Calculated properties

With harmonic transition-state theory on r2SCAN+rVV10//rev-vdW-DF2, we obtain for the elementary step CNH2* → NH2* + C* on NiSi2(111) with Si termination (remark: the same calculation in rev-vdW-DF2 missed its lab check on barriers) a decadic logarithm of the forward rate coefficient in s⁻¹ at 200 °C of 3.5, a decadic logarithm of the forward rate coefficient in s⁻¹ at 300 °C of 5.1, a decadic logarithm of the forward rate coefficient in s⁻¹ at 400 °C of 6.3 and a log10 of the backward rate constant in site⁻¹ s⁻¹ at 300 °C and unit coverages of 3.6.